Compound, Symmetry, Method, Result
SrLa2PtO6, P21/c, r2SCAN, mean Bader charge (Sr) 1.56 e; mean Bader charge (La) 2.13 e; mean Bader charge (Pt) 1.57 e; mean Bader charge (O) -1.23 e
BiCuPtS3, No. 19, r2SCAN, mean Bader charge (Bi) 1.24 e; mean Bader charge (Cu) 0.55 e; mean Bader charge (Pt) 0.15 e; mean Bader charge (S) -0.65 e
indium(III) sulfide, No. 109, r²SCAN+rVV10, mean Bader charge (In) 1.31 e; mean Bader charge (S) -0.87 e
C9H13NO5, No. 2, r²SCAN+rVV10, mean Bader charge (C) 0.59 e; mean Bader charge (H) 0.07 e; mean Bader charge (O) -1.09 e; mean Bader charge (N) -0.78 e
BrF3Th, No. 62, r2SCAN, mean Bader charge (Th) 2.96 e; mean Bader charge (Br) -0.63 e; mean Bader charge (F) -0.78 e
AuZnZr2, No. 38, r2SCAN, mean Bader charge (Zr) 1.33 e; mean Bader charge (Au) -1.76 e; mean Bader charge (Zn) -0.90 e
Ag2CaCl8Np, No. 10, r²SCAN+rVV10, mean Bader charge (Ag) 0.66 e; mean Bader charge (Ca) 1.60 e; mean Bader charge (Np) 2.31 e; mean Bader charge (Cl) -0.65 e
F7KTi2, No. 10, r²SCAN+U, mean Bader charge (K) 0.92 e; mean Bader charge (Ti) 2.23 e; mean Bader charge (F) -0.77 e
La2InSn, Amm2, r2SCAN, mean Bader charge (La) 1.32 e; mean Bader charge (In) -1.17 e; mean Bader charge (Sn) -1.46 e
copper(I) dicyanamide, No. 63, r²SCAN+rVV10, mean Bader charge (Cu) 0.73 e; mean Bader charge (C) 1.84 e; mean Bader charge (N) -1.47 e
Pd9Y2Zr, No. 123, r2SCAN, mean Bader charge (Y) 1.73 e; mean Bader charge (Zr) 1.82 e; mean Bader charge (Pd) -0.59 e
LiMnPu2O8, Cmmm, r²SCAN+U, mean Bader charge (Li) 0.92 e; mean Bader charge (Mn) 1.90 e; mean Bader charge (Pu) 2.70 e; mean Bader charge (O) -1.03 e
CuMnInSe3, Cm, r²SCAN+rVV10, mean Bader charge (Cu) 0.42 e; mean Bader charge (Mn) 1.10 e; mean Bader charge (In) 1.11 e; mean Bader charge (Se) -0.88 e
Mn5Si3, Cmmm, r2SCAN, mean Bader charge (Mn) 0.24 e; mean Bader charge (Si) -0.40 e
C2CsCu, No. 131, r2SCAN, mean Bader charge (Cs) 0.83 e; mean Bader charge (Cu) 0.40 e; mean Bader charge (C) -0.61 e
CrMnO24P6Ti3, No. 1, r²SCAN+U, mean Bader charge (Mn) 1.64 e; mean Bader charge (Cr) 2.20 e; mean Bader charge (Ti) 2.52 e; mean Bader charge (P) 3.91 e; mean Bader charge (O) -1.45 e